Calculated properties

An O atom (bonded to 2 In and 2 Ga; 3.38 Å from the defect) at interstitial H (charge -1; as a hydroxyl; nearest metals Zn at 2.7 Å, In at 2.7 Å, Ga at 3.0 Å, Ga at 3.1 Å and In at 3.2 Å) in low-density amorphous InGaZnO$_{4}$ (5.24 g/cm³) was studied in r²SCAN (remark: such values missed their lab check; a learned potential made the glass; metals trap two of the electrons, and in HSE06 such forms are almost never as stable as charge +1; includes a lasting rearrangement of the glass), where its quadrupole coupling C_Q of ¹⁷O equals 3.29 MHz and its field-gradient asymmetry η equals 0.38.